With r2SCAN+rVV10, we obtain for CoPt2Al4 (space group R-3m) (remark: doubtful: it includes the strain energy of another functional's geometry) a formation energy of -0.91 eV per atom. With BEEF-vdW, we obtain for Br substituting for B (next to 2 C) in B13C2 (space group R-3m) (1 in 26) (remark: doubtful: it includes the strain energy of another functional's geometry) an energy of substitution of 5.49 eV. Calculations on a neutral Ca interstitial in Ca5SbP2 (space group I4/mcm) (32-atom cell) with r2SCAN+D3(BJ) yield a D(E) averaged from about 0.4 eV below to about 0.4 eV above E_F of 0.224 states/eV per atom. Calculations on Ti4InSiC2 (space group P-6m2) with hybrid DFT (HSE06) (remark: doubtful: it includes the strain energy of another functional's geometry) yield a formation energy of -0.86 eV per atom.